Calculated properties

I1 O6 Sc1 Si1 [P312]; mBJ; mean electron effective mass 0.78 m_e
ordered Cd0.6Zn0.4Te0.8Se0.2 [Cm], pressurized to 1.5 GPa; SG4; mean electron effective mass 0.07 m_e
Ge1 Pb2 Se4 [P21/m]; PBEsol; mean electron effective mass 0.23 m_e
Ag2 Ba1 O3 Se1 Si1 [Cmm2]; HSE06; mean electron effective mass 0.35 m_e
As1 In2 P1 S6 [Pmmm]; r2SCAN; mean electron effective mass 0.68 m_e
Li8 O8 Sn1 Zr1 [Amm2]; LDA; mean electron effective mass 0.68 m_e
Lu2 S1 Se2 [Immm], uniaxial strain ∥ [001]: +2%; mTASK; mean electron effective mass 0.44 m_e
orthorhombic BeSiN2 [Pna21], (010) in-plane biaxial strain of -1.5%; r2SCAN; mean electron effective mass 0.47 m_e
PbCd2SeTe2 [P3m1]; r²SCAN+SOC; mean electron effective mass 2.06 m_e
Mg1 N2 W1 [P63/mmc]; LDA (remark: doubtful); mean electron effective mass 0.65 m_e
C4H5N3O2 [P1]; r²SCAN+D3(BJ); mean electron effective mass 2.65 m_e
C6H4S4 [P-1]; SCAN (remark: doubtful); mean electron effective mass 2.97 m_e